DFT results

GGA-PBEsol gives Dy₃Sc₂S₆ (C2/m, monoclinic) (wavelength: 555, thickness: 200) a contrast of the reflectance between polarisations at 555 nm of 4 points.
r²SCAN gives zinc(II) selenide (Fm3̄m, cubic) a contrast of the reflectance between polarisations at 555 nm of 0 points.
r²SCAN gives KNb₃S₆ (P6₃22, hexagonal) (wavelength: 555, thickness: 200) a contrast of the reflectance between polarisations at 555 nm of 18 points.